First-principles data

Within r2SCAN+rVV10 and r2SCAN, CuAuAl₂Te₄ in #82 is found to have a second-order elastic constant C16 of 0.1 GPa.

sigma-Ni2P2O7 in P21/c (at 300 K) was studied in r2SCAN+U, where its κph equals 3.5 W/m·K, its κ_lat without phonon-isotope scattering equals 3.6 W/m·K, its polycrystalline lattice thermal conductivity (100 nm grain size) equals 2.7 W/m·K, its phononic thermal diffusivity equals 1.4 mm²/s, its CV per unit volume equals 2.61 MJ/(m³ K) and its heat-capacity-weighted anharmonic linewidth-to-frequency ratio in percent equals 3.1.

Within r2SCAN and r2SCAN+rVV10, Ba₂MgSb₂ in #72 is found to have a clamped-ion dielectric permittivity ε(∞) of 8.72, an ionic contribution to the dielectric constant of 8.84, an optical index n of 2.95, a refractive index anisotropy (Δn) of 0.202, a sub-bandgap reflectance of 0.244 and an electronic polarizability αe of 32.2 Å³ per formula unit.

CsKSiSeS2 in C2/m (at 300 K) was studied in r2SCAN+rVV10, where its median free path ℓ of the phonons that carry heat equals 9.8 nm, its median phonon group velocity (heat-carrying modes) equals 1.8 km s⁻¹ and its median lifetime of the phonons responsible for heat conduction equals 4.9 ps.

Within DFT-HSE06, the C 1s core level of 15R-SiC in #160 is found to have a binding energy with respect to the top of the valence band of 280.84 eV.

Within r2SCAN + spin-orbit coupling, p-type conduction in NaCuTiS₃ in #62 (remark: The undoped crystal's own electrons and holes change the coefficient by 10 μV/K or more up to 10¹⁸ per cm³ at 300 K, up to 10²⁰ at 600 K and up to 10²⁰ at 900 K, and the second set's often at heavier doping and lower temperature too. Those values hang on the gap, and on giving electrons and holes the same relaxation time. r2SCAN usually makes a gap too narrow. HSE06 gives these bands a gap of 0.96 eV) is found to have a (S²σ/τ)_max at T = 300 K of 9.7 ×10¹⁰ W/(m K² s), a (S²σ/τ)_max at T = 600 K of 16 ×10¹⁰ W/(m K² s) and a (S²σ/τ)_max at T = 900 K of 19 ×10¹⁰ W/(m K² s).

MgFe(SeO₄)₂ in #119 was studied in r2SCAN+U, where its one-dimensional r.m.s. amplitude of vibration of magnesium atoms at 298 K equals 0.111 Å, its one-dimensional r.m.s. amplitude of vibration of iron atoms at 298 K equals 0.095 Å, its one-dimensional r.m.s. amplitude of vibration of selenium atoms at 298 K equals 0.085 Å and its one-dimensional r.m.s. amplitude of vibration of oxygen atoms at 298 K equals 0.120 Å.

Within DFT-r2SCAN, BiPdSbO₆ in #149 is found to have a formation energy per atom of -1.16 eV per atom.

Within r2SCAN+rVV10 and r2SCAN, ordered GaSb₀.₅P₀.₅ in #115 is found to have a largest longitudinal component of the piezoelectric stress tensor in any direction of 0.29 C/m2, an effective d33 along the optimum direction of 2.7 pC/N, a largest shear piezoelectric strain coefficient of 4.9 pC/N, an absolute hydrostatic piezoelectric constant dh of 0.0 pC/N, a piezoelectric voltage constant g33 maximized over crystal orientation of 20.9 mV m/N and a max. thickness-mode k² of 0.5 %.

Within DFT-r2SCAN, SrNbF₆ in #166 is found to have an energy above the ground-state hull of 62 meV atom⁻¹, a cohesive energy (E_coh) of 5.31 eV per atom and a density ρ of 2.89 g/cc.

Eu₅Ru₂O₁₂ in #12 (absolute temperature 300 K) was studied in DFT-r2SCAN, where its 50% quantile of the κL-weighted phonon frequency distribution equals 57 cm-1 and its 90% quantile of the κL-weighted phonon frequency distribution equals 182 cm-1.

Within DFT-r2SCAN, LaSeF in #187 is found to have a position of the strongest Raman peak of 129 cm-1, an area percentage of the strongest Raman peak of 97, a scattering efficiency of the strongest Raman line of 400 ×10⁻⁹ per cm per sr, a sum of the scattering efficiencies of all Raman lines of 410 ×10⁻⁹ per cm per sr and an average electronic dielectric constant of 5.81.